Computed values

At the HSE06 level, MgHgO2 (R-3m) (+2.4% uniaxial strain along [0001]) shows a computed band-gap energy of 3.04 eV.